Calculated properties

With hybrid DFT (HSE06), we obtain for Au (space group R-3m) a density of states N(E) averaged over approximately E_F ± 0.2 eV of 0.248 states/eV per atom and an average v_F of 14.84 10⁵ m/s. Calculations on Rh3IrCaSr (space group R3m) (+3% biaxial strain in the (11-20) plane) with LAK yield a density of states N(E) averaged over approximately E_F ± 0.2 eV of 0.974 states/eV per atom. With MS2, we obtain for Pb2CoWO6 (space group C2/m) a density of states N(E) averaged over approximately E_F ± 0.2 eV of 0.338 states/eV per atom, a spin polarization around the Fermi energy of -100 % and a largest atomic spin magnetic moment of 2.689 μB. Calculations on Ni6In2BiSb (space group P-6m2) with DFT (PBEsol) yield a density of states N(E) averaged over approximately E_F ± 0.2 eV of 0.604 states/eV per atom. With DFT (r2SCAN), we obtain for CrWP8 (space group C2) a density of states N(E) averaged over approximately E_F ± 0.2 eV of 0.116 states/eV per atom. Calculations on CoMo5Nb2 (space group Pmmm) with DFT (r2SCAN) yield a density of states N(E) averaged over approximately E_F ± 0.2 eV of 0.515 states/eV per atom, a spin polarization around the Fermi energy of 5.32 % and a largest atomic spin magnetic moment of 1.700 μB. With LAK, we obtain for AuPt5 (space group Cmmm) a density of states N(E) averaged over approximately E_F ± 0.2 eV of 1.280 states/eV per atom. With hybrid DFT (HSE06), we obtain for PbHf2 (space group I4/mcm) (remark: doubtful) a density of states N(E) averaged over approximately E_F ± 0.2 eV of 0.241 states/eV per atom. Calculations on trigonal BaSi2 (space group P-3m1) with r2SCAN+D3(BJ) yield a density of states N(E) averaged over approximately E_F ± 0.2 eV of 0.285 states/eV per atom and an average v_F of 5.825 10⁵ m/s. Calculations on zeta-Ti4N3 with SCAN yield a density of states N(E) averaged over approximately E_F ± 0.2 eV of 0.492 states/eV per atom. Calculations on CoNi5Cu4 (space group P4/mmm) with SCAN+rVV10 (remark: doubtful: the average over energy may be far from the value at the Fermi level itself, and can even change the other way) yield a density of states N(E) averaged over approximately E_F ± 0.2 eV of 0.790 states/eV per atom. Calculations on ScMg4Se5 (space group I4/mmm) with hybrid DFT (HSE06) yield a density of states N(E) averaged over approximately E_F ± 0.2 eV of 0.170 states/eV per atom. Calculations on CoPt3Ni2Si3 (space group Imm2) (+0.5% uniaxial strain along [001]) with DFT (r2SCAN) yield a density of states N(E) averaged over approximately E_F ± 0.2 eV of 0.635 states/eV per atom, a ΔE vs. the undeformed cell of 0.206 meV/atom and a σ (uniaxial, tension positive) of 0.793 GPa. With BLYP, we obtain for Al4Cu5Pt (space group P3m1) (-2.4% biaxial strain in the (0001) plane) a density of states N(E) averaged over approximately E_F ± 0.2 eV of 0.293 states/eV per atom. Calculations on Au3Pd2La2 (space group C2/m) (-1.5% biaxial strain in the (010) plane) with DFT (r2SCAN) yield a density of states N(E) averaged over approximately E_F ± 0.2 eV of 0.414 states/eV per atom, a ΔE vs. the undeformed cell of 2.932 meV/atom and an average in-plane stress (tensile positive) of -1.479 GPa. With DFT (PBEsol), we obtain for Sr2PtCoSi2 (space group P-4m2) a density of states N(E) averaged over approximately E_F ± 0.2 eV of 0.498 states/eV per atom, a G_Hill of 29.13 GPa, an E_Hill of 68.52 GPa, a C11 of 109.3 GPa, a C12 of 28.40 GPa and a C13 of 21.15 GPa.